Simulation summary

hydroxylated monoclinic HfO2(-111) slab carrying 2.3 bridging and 2.3 terminal OH groups per square nanometer, band of the O-H stretch of OH bonded to Hf (one mode per cell) at the reacting site before the step O-H* + MoOCl4 → O-MoOCl3* + HCl, slab model with a cell area of 1.3 nm²; rev-vdW-DF2 (remark: not checked against measurements; other bonds also changed, which the equation doesn't show); surface-normal component of the infrared intensity per cell 12 km/mol
Be-doped GaAlAs2 (P-4m2, 3.12% of Al sites substituted, 3.4×10²⁰ cm⁻³), non-SOC calculation, ordered alloy host at its undoped r2SCAN lattice constants, periodic neutral impurity array; LAK on r2SCAN geometries (remark: the same calculation in HSE06 missed its lab check); calculated dopant-induced band-gap change ΔE_g between host-derived band edges -0.027 eV
hydroxylated rutile SnO2(110) slab, 4.7 terminal OH and 4.7 μ-OH per nm², C atom (in C2H8NOSn; bonded to 3 H and N; one of 2 alike) of the adsorbed product of the step (O)2Sn(NMe2)2* + H2O → (O)2Sn(NMe2)(OH)* + HNMe2 (earlier: Sn(NMe2)4 binds at O-H and loses NMe2 as HNMe2, then the grafted group loses NMe2 as HNMe2 to another O-H), surface coverage 0.78 nm⁻²; r2SCAN+rVV10 (remark: one NMe2 had taken a further hydrogen beforehand, which the equation doesn't show; the product may have lower forms); C–H bond length 1.09 angstrom; C–N bond length 1.48 angstrom; height h above the top non-H atom of the adsorbate-free slab 2.0 angstrom
wurtzite AlN, (Be_Al + Hf_Al) complex, C1 geometry, q = +1; HSE06 at r2SCAN's lattice; ⟨d(Be–N)⟩ over 3 N neighbors of the defect Be 1.706 angstrom
amorphous indium-zinc oxide (1:2 In:Zn), O atom (bonded to 1 In and 3 Zn; 2.95 Å from the defect) at an O vacancy (charge +2; the missing O was bonded to 1 In and 3 Zn; nearest metals Zn at 1.8 Å, In at 2.5 Å, Zn at 2.5 Å, Zn at 2.6 Å and In at 3.3 Å); HSE06 on r2SCAN geometries (remark: such values missed their lab check; a learned potential made the glass; includes a lasting rearrangement of the glass; the sign means little, as η is near 1); ¹⁷O quadrupolar coupling constant C_Q -2.09 MHz
anatase O2Ti in No. 141, point defect Ni_Ti, net magnetization 2 μB (q = +2), 1 μB (q = +1); r²SCAN (remark: the same atoms are lower as another defect; one charge would lose its carrier to a band; the host also self-traps holes; such energies were too low in their lab check); vertical optical transition energy for hole ionization at q = +2 0.83 eV
GaInO4Zn in No. 10, (Li_Zn + Sn_In) complex, cation-ordered model, 6-fold O-coordinated In site, mean neighbour distance 2.19 Å, spin moment 1 μB at charge +1 and 0 μB at charge 0, higher-energy local minimum at charge +1; HSE06 (remark: the pair isn't bound at some charges); (+/0) charge transition level above the VBM 0.22 eV; (+/0) charge transition level below the CBM 2.80 eV
AlRh in No. 221, vacancy-assisted Y migration, replacing aluminum, with an aluminum-site vacancy as its partner; optB86b-vdW on r2SCAN geometries (remark: not checked against measurements); solute–vacancy binding energy (positive = attractive) 0.07 eV
Al2MgO4 spinel, point defect Nb_Mg; DD-RSH-CAM; d_NN(Nb–O) at q = +3 1.82 angstrom; off-center displacement of Nb (charge state +3) 0.00 angstrom; d_NN(Nb–O) at q = +2 1.91 angstrom; off-center displacement of Nb (charge state +2) 0.00 angstrom; d_NN(Nb–O) at q = +1 2.01 angstrom; off-center displacement of Nb (charge state +1) 0.00 angstrom
amorphous InGaZnO_x (In/Ga/Zn molar ratio 5/1/6), In atom (bonded to 6 O; to 5 O without the defect; 3.57 Å from the defect) at an O vacancy with one H 2.7 Å away (charge -1; as H on metal; the missing O was bonded to 1 In, 1 Ga and 1 Zn; the metals nearest to the vacant site are Ga at 1.6 Å, Zn at 1.7 Å, In at 2.3 Å, Zn at 3.2 Å and Zn at 3.7 Å); r²SCAN (remark: such values missed their lab check, which had only other elements; a learned potential made the glass; it may ionize in a larger cell; metals trap two of the electrons, and in HSE06 such forms are almost never as stable as charge +1); ¹¹⁵In C_Q 328 MHz; EFG asymmetry parameter η 0.44
NiSi in Pnma, Br migration by the interstitial mechanism, at rest Br takes a site of Si and pushes that atom out, in the fastest direction, along [010], under 1 bar of Br2, as if the solution stayed dilute and no compound formed; RPBE + harmonic transition-state theory on rescaled r2SCAN geometries and vibrations (remark: not checked against measurements; the small cell strains the interstitial, raising its energy; the small cell strains the saddle, raising its energy; one saddle of the network is mostly a move of host atoms, with an assumed prefactor; reaching this path from the most stable site may cost more); log10 P (permeability in atoms/m/s, T = 100 °C) -79.7; log10 P (permeability in atoms/m/s, T = 400 °C) -36.4; log10 P (permeability in atoms/m/s, T = 800 °C) -16.4
α-quartz GeO2 in No. 152, (Hf_Ge + Va_O) complex, charge +2, atom: O with 3 Ge at 1.87 to 1.93 Å, 1.9 Å from the defect; HSE06 ΔSCF on r2SCAN geometries (remark: such values missed their lab check); O 1s BE shift vs. pristine crystal 2.44 eV